First-principles data

* Ca2Cl2HgO2 [#12]: DFT (r2SCAN) electron mass (at 6° from the normal to the bc plane) 0.47 m_e, electron mass (at 6° from c) 0.81 m_e, electron mass (along b) 0.90 m_e
* Br8Pa2Se [#12]: r2SCAN+rVV10 electron mass (along a) 6.1 m_e, electron mass (along b) 12 m_e
* AsBa2PSn [#11]: r2SCAN+rVV10 electron mass (along b) 0.18 m_e, electron mass (at 12° from c) 3.4 m_e, electron mass (at 12° from the normal to the bc plane) 4.5 m_e
* triclinic Ca2P2O7·2H2O: DFT (r2SCAN) electron mass (at 13° from [011]) 0.51 m_e, electron mass (at 20° from [01−1]) 0.55 m_e, electron mass (at 19° from the normal to the bc plane) 0.59 m_e
* Er3FO10Si3 [#14]: DFT (r2SCAN) electron mass (at 14° from [101]) 0.47 m_e, electron mass (along b) 0.48 m_e, electron mass (at 16° from [10−1]) 0.53 m_e
* Mn3W(PO4)6 [R3]: r2SCAN+U electron mass (in the ab plane) 2.6 m_e, electron mass (along c) 2.2 m_e
* As2InRbSn [#12]: r2SCAN+rVV10 electron mass (along b) 0.10 m_e, electron mass (along a) 0.45 m_e, electron mass (normal to the ab plane) 38 m_e
* LiMgCl3 [C2/m]: DFT (r2SCAN) electron mass (at 4° from [101]) 0.41 m_e, electron mass (along b) 0.44 m_e, electron mass (at 4° from [10−1]) 0.47 m_e
* BiH3La2 [#12]: DFT (r2SCAN) electron mass (at 10° from c) 0.37 m_e, electron mass (across that direction) 0.85 m_e
* EuNpO3 [#62]: DFT (r2SCAN) electron mass (along b) 1.3 m_e, electron mass (along a) 2.2 m_e, electron mass (along c) 2.2 m_e
* Pd3Rb2Se4 [#69]: r2SCAN+rVV10 electron mass (along a) 0.51 m_e, electron mass (along c) 0.75 m_e, electron mass (along b) 1.6 m_e
* BaSb2Se4 [#63]: r2SCAN+rVV10 electron mass (along a) 0.15 m_e, electron mass (along b) 0.19 m_e, electron mass (along c) 1.1 m_e